Computed values

Task: estimate the PBEsol result for monoclinic Th2NAsO [P2/m].
Answer: mean electron effective mass 0.58 electron masses

Q: What does r2SCAN+D3(BJ) give for a nanosheet of rhombohedral HfPt2S6 [R-3] (1 layer)?
A: The mean electron effective mass is 0.93 electron masses.

Q: What does PBEsol give for orthorhombic Ba2PbSrO4 [Cmmm]?
A: The mean electron effective mass is 0.57 electron masses.

Task: estimate the PBEsol result for monoclinic ZnGa2Se3Te [C2].
Answer: mean electron effective mass 0.13 electron masses

Task: estimate the rVV10 result for a nanosheet of rhombohedral VTe2H [R3m] (2 layers).
Answer: mean electron effective mass 0.70 electron masses

Q: What does MS0 give for In3GaScAlP6 [C2]?
A: The mean electron effective mass is 0.44 electron masses.

Q: What does SG4 give for monoclinic Sr5N2Se2 [C2/m]?
A: The mean electron effective mass is 0.22 electron masses.

Q: What does PBEsol give for orthorhombic ordered K0.2Na0.8I [Immm]?
A: The mean electron effective mass is 0.27 electron masses.

Q: What does mBJ give for orthorhombic MgZnGeO4 [Imma]?
A: The mean electron effective mass is 0.37 electron masses.

Q: What does SOGGA give for MnTa2F12 [P-1] (remark: doubtful)?
A: The mean electron effective mass is 3.07 electron masses.

Task: estimate the HSE06+D3(BJ) result for a nanosheet of monoclinic InGaSe3 [C2/m] (2 layers).
Answer: mean electron effective mass 0.20 electron masses

Task: estimate the r²SCAN result for Ag2CdI4 [I-42m].
Answer: mean electron effective mass 0.28 electron masses

Task: estimate the vdW-DF-cx result for monoclinic Pb2ZnO2Cl2 [C2/m].
Answer: mean electron effective mass 0.44 electron masses

Task: estimate the N12 result for MoWO6 [P1] (remark: doubtful).
Answer: mean electron effective mass 0.90 electron masses

Q: What does rev-vdW-DF2 give for monoclinic InAl2Ga3Se5S [Cm]?
A: The mean electron effective mass is 0.14 electron masses.

Q: What does TASK give for a nanosheet of orthorhombic ScSCl [Pmmn] (1 layer)?
A: The mean electron effective mass is 0.89 electron masses.

Q: What does HSE06+D3 give for rhombohedral Zr4SO3H4Br4 [R3m]?
A: The mean electron effective mass is 1.54 electron masses.

Task: estimate the PBEsol result for triclinic BaSr3In2Ga2O10 [P1].
Answer: mean electron effective mass 0.28 electron masses

Task: estimate the PBEsol result for monoclinic ZnCd5Be2S4Te4 [Cm].
Answer: mean electron effective mass 0.13 electron masses

Task: estimate the PBEsol result for monoclinic Y2SnTe4 [C2/m].
Answer: mean electron effective mass 0.26 electron masses

Task: estimate the r2SCAN+rVV10 result for orthorhombic ScTaCo2Bi2 [Pmn2_1] (remark: doubtful).
Answer: mean electron effective mass 1.39 electron masses

Task: estimate the HSE06+D3 result for a nanosheet of orthorhombic silicon monoselenide [Cmc2_1] (2 layers) (remark: doubtful).
Answer: mean electron effective mass 0.21 electron masses

Task: estimate the MS1 result for monoclinic GaAlSTe2 [Cc].
Answer: mean electron effective mass 0.45 electron masses

Task: estimate the PBEsol result for rhombohedral ZnGa4As4S [R3m].
Answer: mean electron effective mass 0.04 electron masses